Simulation summary

| Crystal | Space group | Theory | Remark | Highest zone-center phonon [cm-1] |
|---|---|---|---|---|
| LiBaBi | P63/mmc | r²SCAN+rVV10 | without LO-TO splitting | 320 |
| Bi1 Ca2 P1 Sr1 | No. 123 | r²SCAN+rVV10 | has imaginary modes; without LO-TO splitting | 357 |
| Li2GeVO5 | P4/nmm | r²SCAN+U | without LO-TO splitting | 929 |
| Ba6 S2 Se1 Te3 | No. 12 | r²SCAN+rVV10 | without LO-TO splitting | 171 |
| B7 Li5 O14 Rb2 | No. 40 | r²SCAN | without LO-TO splitting | 1518 |
| Pb1 Te3 Tl4 | No. 140 | r²SCAN+rVV10 | has imaginary modes; without LO-TO splitting | 102 |
| Ca2 Se4 Si1 | No. 62 | r²SCAN+rVV10 | without LO-TO splitting | 445 |
| S3 Sr1 Te1 | No. 33 | r²SCAN+rVV10 | without LO-TO splitting | 369 |
| Ba2 C3 Cs2 O9 | No. 199 | r²SCAN | without LO-TO splitting | 1472 |
| Ba2 Cu1 O6 Sb1 | No. 139 | r²SCAN | has imaginary modes; without LO-TO splitting | 706 |
| As1 S2 Sb2 | No. 12 | r²SCAN+rVV10 | without LO-TO splitting | 327 |
| FeGeOTe | P212121 | r²SCAN | has imaginary modes; without LO-TO splitting | 610 |
| Hg2 Mg1 S1 Se2 | No. 36 | r²SCAN+rVV10 | without LO-TO splitting | 362 |
| Al1 La1 O8 P2 | No. 147 | r²SCAN | without LO-TO splitting | 1129 |
| O7 Te1 Th1 W1 | No. 14 | r²SCAN | without LO-TO splitting | 918 |
| HgCdO2 | R-3m | r²SCAN | without LO-TO splitting | 651 |